Computed values

monoclinic Ca2BiI (C2/m) was studied in r2SCAN+rVV10, where its volume equals 34.5 Å³ per atom.
Within an estimate of Eu²⁺'s light (r2SCAN+U ΔSCF and a learned potential's force constants, scaled to measurement), CaCN2 (R-3m) is found to have an estimated energy of Eu²⁺'s 5d-4f emission of 2.22 eV.
Within r2SCAN+rVV10, rhombohedral Na2Sn(OH)6 (R-3) is found to have a calculated least direct gap of 4.38 eV.
Cu3PSe4 (Pmn21) was studied in DFT (r2SCAN), where its magnetic moment equals 0.00 μB per atom.
orthorhombic Sr3Pd2As3 (Cmcm) was studied in DFT (r2SCAN), where its density equals 5.91 g/cm³, its energy above competing phases equals 28 meV/atom, its cohesive energy equals 3.88 eV/atom and its states at Fermi level equals 0.29 per eV per atom.
ZrNbN2 (R-3m) was studied in DFT-PBE, where its volume equals 11.4 Å³ per atom.
Within r2SCAN+U, La2CuFeO6 (R-3) is found to have a largest atomic moment of 3.76 μB, a magnetisation of 0.30 T and a lead of parallel spins over the best other order of 118 meV per magnetic atom.
Within r2SCAN+rVV10, the monoclinic CrTiO5(110) surface (C2/c) (spin polarization neglected) is found to have a surface energy of 0.49 J/m².
Within learned potential, on a structure that it relaxed and DFT didn't, the ThCr2Si2-type PrNi2As2(103) surface is found to have an adsorption energy of C by a learned potential, which relaxed the structure of 3.25 eV, an adsorption energy of CH3 by a learned potential, which relaxed the structure of 0.90 eV and an adsorption energy of C less that of CH3 by a learned potential, which relaxed the structure of 2.36 eV.
Within DFT (r2SCAN), K2ZnP2O6 (P-421m) is found to have a magnetic moment of 0.00 μB per atom.
Na3NbI2F6 (P-3) was studied in r2SCAN+rVV10, where its volume equals 20.7 Å³ per atom.
The (100) surface of MgIrGa (Pnma) was studied in PET-MAD, where its adsorption energy of whole CH4 by a learned potential, which relaxed the structures equals -0.23 eV and its energy of CH4's fragments side by side by a learned potential, which relaxed the structures equals 0.30 eV.
Within r2SCAN, silver on a film of 3 BeTe atomic layers on (110)-oriented GaP is found to have an electron barrier of 1.38 eV.
hexagonal Zr2WB6 (P6/mmm) was studied in DFT (r2SCAN) (remark: the magnetic order is undecided), where its magnetic moment equals 0.05 μB per atom.
tetragonal NbO2F (P4/mmm) was studied in r2SCAN+rVV10, where its magnetic moment equals 0.00 μB per atom.
orthorhombic YNiSi2 (Cmcm) was studied in DFT (r2SCAN), where its calculated band gap equals 0.00 eV.